First-principles data

| compound | space group | theory | bulk modulus K [GPa] |
|---|---|---|---|
| Ba₂AgO₂Cl | #166 | DFT-r2SCAN | 47 |
| titanium silicide (TiSi₃₁) | #217 | DFT-r2SCAN | 93 |
| calcium manganese sulfide (Ca₁₅MnS₁₆) | #229 | DFT-r2SCAN | 63 |
| FeSi31 | I-43m | DFT-r2SCAN | 97 |
| ZrAu₂Zn intermetallic | #225 | r2SCAN+rVV10 | 152 |
| sodium lutetium palladium sulfide (Na₇Lu₈PdS₁₆) | #160 | DFT-PBEsol | 45 |
| Ga₂₇As₂₆N | #216 | DFT-r2SCAN | 74 |
| Si₃₁P | #217 | DFT-r2SCAN | 97 |
| Sr₂CuO₂Br | #166 | DFT-r2SCAN | 53 |
| ZrCu₂Zn intermetallic | #225 | r2SCAN+rVV10 | 142 |